Calculated properties

DFT-LDA gives Bi2Te2S [R3m] a hole mass (harmonic mean over directions) of 0.083 m_e. SCAN predicts that ZrSnSi₂SO₇ [Cm] has a hole mass (harmonic mean over directions) of 1.352 m_e. GGA-PBE gives Al₂InGaO₆ [R3] (remark: doubtful) a hole mass (harmonic mean over directions) of 1.706 m_e. GGA-PBE predicts that ordered Hf₀.₅Ti₀.₅S₂ [P2₁2₁2] has a hole mass (harmonic mean over directions) of 0.240 m_e, a shear modulus (Hill average) of 40.78 GPa, a Young's modulus (Hill average) of 99.65 GPa and a highest zone-centre vibration of the computed cell of 382.8 cm⁻¹.